Simulation summary

When the complex formed by Fe replacing Ga and Ca replacing Ga in gallium(III) nitride (GaN) (charge +1, spin 5/2, about Cs symmetry, nucleus: Ga with 4 N at 1.92 to 1.97 Å, 6.24 Å from the atom with the most spin, mean of 2 alike) is calculated with HSE06 hybrid DFT (remark: the ground state is unsure), the nuclear quadrupole coupling constant (NQCC) of gallium-69 is 23.4 MHz, the nuclear quadrupole coupling asymmetry η is 0.06, the spin density integrated over the atom's Voronoi cell is -0.008 electrons, the s contribution to the site's PAW-sphere spin magnetisation is -0.005 electrons, the Np↑ − Np↓ in the atom's PAW sphere is -0.011 electrons and the d-orbital spin population in the atom's PAW sphere is 0.008 electrons.